## SiC (P6_3mc, hexagonal), B_Si at the C-core 30° Shockley partial in the basal plane, 4H polytype, Burgers vector 1/3⟨1-100⟩, line along ⟨11-20⟩, glide plane (0001), core structure: glide set, with its core atoms paired along the line, one defect per 12.3 Å of line
r²SCAN results
remark: this method missed its lab check in Si
binding energy to the dislocation (positive = attractive) at a Fermi level 0.44 eV above the VBM: 0.30 eV
binding energy to the dislocation (positive = attractive) at a Fermi level 1.85 eV above the VBM: 0.28 eV

## Si (Fd-3m, cubic), Mo_i at the interstitial-type Frank partial, Burgers vector 1/3⟨111⟩, line along ⟨110⟩, fault plane (111), core structure: 5/7 ring, with every atom fourfold, one defect per 15.4 Å of line
r²SCAN results
remark: this method missed its lab check
dislocation binding energy of the defect with charge 0, positive if attractive: 0.76 eV
dislocation binding energy of the defect with charge +1, positive if attractive: 0.80 eV

## GaAs (F-43m, cubic), S_As at the As core of the 30° Shockley partial dislocation, Burgers vector 1/6⟨112⟩, line along ⟨110⟩, glide plane (111), core structure: glide set, with its core atoms paired along the line, one defect per 16.0 Å of line
r²SCAN results
remark: this method missed its lab check in Si; includes the potential of a charged line, which depends on the cell
binding energy to the dislocation (positive = attractive) at a Fermi level 0.1 eV above the VBM: 0.16 eV
binding energy to the dislocation (positive = attractive) at a Fermi level 0.65 eV above the VBM: 1.26 eV

## Mo (Im-3m), Zr on Mo's site at the 1/2⟨111⟩ edge dislocation, Burgers vector 1/2⟨111⟩, line along ⟨112⟩, glide plane (110), one defect per 7.7 Å of line
r2SCAN on PBEsol geometries results
remark: this method missed its lab check in other metals
defect–dislocation interaction energy, with attraction counted as positive: 1.03 eV